- monoclinic Ba-Sr-Ca compound Ba₂Sr₃Ca₄ [C2/m, monoclinic], neutral Sr vacancy (next to 3 Ba, 7 Ca and 2 Sr), 36-site supercell: HSE density of states N(E) averaged over approximately E_F ± 0.4 eV 1.098 states/eV per atom